Calculations on gaseous La(iPrCp) (name: (isopropylcyclopentadienyl)lanthanum) with ωB97X-D3(BJ) (remark: a ground state's spin is unsure) yield a shortest centre–ligand La–C bond distance of 2.719 Å and a longest La–C distance from the central atom to a ligand of 2.750 Å.
With PBE0-D3(BJ), we obtain for gaseous LaCp2(OH) a shortest La-C bond in the coordination sphere of the central atom of 2.814 Å, a longest lanthanum-carbon distance from centre to ligand of 2.838 Å, a La-O bond length (central atom to ligand) of 2.135 Å, a q_IAO of the central La of 1.23 e and a central-atom La charge from Bader charge analysis of 2.01 e.
Calculations on gaseous LaCp (name: (cyclopentadienyl)lanthanum) with ωB97X-D3(BJ) (remark: a ground state's spin is unsure) yield a shortest centre–ligand La–C bond distance of 2.721 Å and a longest La–C distance from the central atom to a ligand of 2.742 Å.
With PBE0-D3(BJ), we obtain for gaseous LaCp3(NH3) a shortest La-C bond in the coordination sphere of the central atom of 2.819 Å, a longest lanthanum-carbon distance from centre to ligand of 2.861 Å, a La-N bond length (central atom to ligand) of 2.686 Å, a q_IAO of the central La of 1.08 e and a central-atom La charge from Bader charge analysis of 1.89 e.
Calculations on gaseous La(tBu)Cl2⁺ (doublet, rearranged, cation of: (tert-butyl)dichlorolanthanum) with ωB97X-D3(BJ) yield a d_min(La–C) of 2.650 Å and a d_min(La–Cl) of 2.531 Å.
Calculations on gaseous LaMe2(OH)⁺ (doublet, cation of: hydroxodimethyllanthanum) with ωB97X-D3(BJ) yield a shortest centre–ligand La–C bond distance of 2.410 Å, a longest La–C distance from the central atom to a ligand of 2.838 Å, an interatomic distance d(La-O) of 2.087 Å, a θ_C-La-C of 90 deg, a C-La-O bond angle (min.) of 95 deg and a maximum bond angle θ(C-La-O) of 104 deg.